With PBEsol, we obtain for AlCu<sub>4</sub>Sc<sub>5</sub> in P4/mmm (uniaxial strain ∥ [100]: +1.5%) a DOS within ~0.2 eV of E<sub>F</sub> of 0.709 states/eV per atom, a strain energy per atom of 0.914 meV per atom and a uniaxial stress (+ tensile, − compressive) of 1.131 GPa.
Calculations on Hf2ReS3Se3 in Cm with r2SCAN+D3(BJ) yield a ΔE<sub>f</sub> of -1.1 eV atom⁻¹.
With mBEEF, we obtain for CoMnNiV in Pmmm (remark: doubtful) a DOS within ~0.2 eV of E<sub>F</sub> of 0.616 states/eV per atom, a ⟨v<sub>F</sub>⟩ of 3.430 10⁵ m/s, a spin polarisation in the vicinity of the Fermi level of -53.95 % and a maximum atom-resolved spin moment of 2.935 μ_B.
With PET-MAD-S 1.6 (machine-learned potential), we obtain for WTi2Ge2Si4 in C2/m (remark: without LO-TO splitting) a highest-frequency Γ mode without LO–TO splitting of 354 cm-1.
With HSE06, we obtain for Hf3Pd4Si4 in Immm a calculated band-gap energy of 0.0 eV.
With optB88-vdW, we obtain for Hf<sub>4</sub>Ru<sub>5</sub>Zn in P4/mmm a ΔE<sub>f</sub> of -0.7 eV atom⁻¹.
Calculations on As<sub>2</sub>Cs<sub>2</sub>CuKRb<sub>2</sub> in R-3m with r2SCAN+D4 yield a calculated direct gap E<sub>g</sub>,dir of 1.097 eV.
Calculations on Zn4As in Pm-3m with PET-OMAD-S (machine-learned potential) yield an average volume per atom of 22 Å³ per atom.
With N12, we obtain for NTiZr<sub>3</sub> in Pm-3m a ΔE<sub>f</sub> of -0.7 eV atom⁻¹.
With PBEsol+DMFT, we obtain for Sn<sub>4</sub>V in I-42m (uniaxial strain ∥ [100]: +2%) a calculated band-gap energy of 0.0 eV.
With HLE17, we obtain for Ge3Si6C in R3m a DOS within ~0.2 eV of E<sub>F</sub> of 0.037 states/eV per atom.
With SCAN, we obtain for CrO<sub>4</sub>Sb in Cmmm a maximum atom-resolved spin moment of 2.823 μ_B.
With PET-OMat-S (machine-learned potential), we obtain for AlLuPd in Pnma a ΔE<sub>f</sub> of -0.9 eV atom⁻¹.
With r²SCAN, we obtain for La2GaTe in R-3m a ΔE<sub>f</sub> of -1.2 eV atom⁻¹.
With r²SCAN, we obtain for Ge<sub>2</sub>InTe<sub>3</sub> in Immm ((001) biaxial strain, ε = +3%) an average volume per atom of 29 Å³ per atom.
Calculations on HfN in P6<sub>3</sub>/mmc (uniaxial strain ∥ [0001]: -2.25%) with PBEsol (remark: doubtful) yield a ⟨v<sub>F</sub>⟩ of 5.141 10⁵ m/s.
With HSE12, we obtain for Pt<sub>2</sub>SSe<sub>5</sub>Zr in P3m1 (keeping the VPt<sub>2</sub>SSe<sub>5</sub> lattice) a calculated band-gap energy of 0.0 eV.
With AM05, we obtain for B<sub>2</sub>Np in P6/mmm a DOS within ~0.4 eV of E<sub>F</sub> of 1.067 states/eV per atom and a maximum atom-resolved spin moment of 1.458 μ_B.
Calculations on HfIr in P4/mmm with sX-LDA yield a calculated band-gap energy of 0.0 eV.
With HSEsol+SOC, we obtain for CoPd<sub>2</sub>PtSi<sub>5</sub> in P3m1 (uniaxial strain ∥ [0001]: -1.5%) an average volume per atom of 15 Å³ per atom.
With r2SCAN+D3(BJ)-ATM, we obtain for Ca<sub>2</sub>LiO<sub>6</sub>Ru in I4/m (uniaxial strain ∥ [110]: +0.8%) a DOS within ~0.2 eV of E<sub>F</sub> of 0.319 states/eV per atom, a spin polarisation in the vicinity of the Fermi level of 98.29 % and a maximum atom-resolved spin moment of 0.628 μ_B.
Calculations on O<sub>6</sub>Sr<sub>2</sub>TiZr in P4/mmm (keeping the Ba<sub>2</sub>ZrTiO<sub>6</sub> lattice) with GW (G0W0@r2SCAN) yield a calculated band-gap energy of 3.4 eV.
With PBEsol, we obtain for In<sub>4</sub>N<sub>3</sub>P in Cm ((001) biaxial strain, ε = +0.8%) a strain energy per atom of 0.993 meV per atom and a ⟨σ<sub>∥</sub>⟩ (tension positive) of 1.317 GPa.
With LDA, we obtain for NbNi2Al8 in Immm (+4.5% biaxial strain in the (100) plane, other dimensions held) (remark: doubtful: the average over energy may be far from the value at the Fermi level itself, and can even change the other way) a DOS within ~0.4 eV of E<sub>F</sub> of 0.337 states/eV per atom.